Calculated properties

Formula & Space group & System & Functional & Result \\
\hline
Li₂GeZrSe₄ & P2/m & Sb(Se) (next to 1 Ge, 3 Li and 2 Zr), 1 of 16 replaced & r2SCAN & lattice parameter a 6.772 Å; unit-cell parameter b 3.901 Å; unit-cell edge length c 6.859 Å; mean distance between the dopant and its 6 nearest neighbours 2.846 Å; relative change in mean atomic volume 1.093 % \\
W$_{4}$MoS$_{7}$Se$_{3}$ & Cm & neutral W self-interstitial (W$_\text{i}$), 30-atom cell, from the pure elements & rVV10 & defect formation energy 4.3 eV \\